Q: What does HSE06 on r2SCAN geometries give for an In atom (bonded to 5 O at 2.10 to 2.18 Å) in a-InGaZnO4 (low density, 5.53 g/cc) (defect-free quenched configuration #2) (remark: such values missed their lab check, which had only other elements; a learned potential made the glass)?
A: The quadrupole coupling constant C_Q of ¹¹⁵In is 167 MHz.